Calculated properties

When the etch step (*O)SiF3 + H2O(g) → *OH + SiF3(OH)(g) (H2O breaking the last Si-O back bond; once the site has reacted with 2 HF) on α-quartz SiO2(10-10) with 7.6 vicinal silanols per nm² (1.31 nm² cell) is calculated with HSE06-D3(BJ)//r2SCAN+rVV10, the lowest unoccupied level of the slab (after the step, with any gaseous product gone, relative to vacuum) is -2.06 eV.

We ran HSE06-D3(BJ)//r2SCAN+rVV10 on the reaction O-H* + P(NMe2)3 → O-P(NMe2)2* + HNMe2 (first ligand exchange) on hydroxylated α-Al₂O₃(0001), with 15.3 bridging OH per nm² (1.37 nm² cell) and found that its lowest unoccupied level of the slab (after the step, with any gaseous product gone, relative to vacuum) is -0.79 eV.

When the reaction N-H* + AlHMe2 → N-AlMe2* + H2 (first ligand exchange) on (0001) face of β-Si₃N₄ bearing 6.0 NH₂ and 6.0 NH per 100 Å² (1.50 nm² cell) is calculated with HSE06-D3(BJ)//r2SCAN+rVV10, the lowest unoccupied level of the slab (after the step, with any gaseous product gone, relative to vacuum) is -0.88 eV.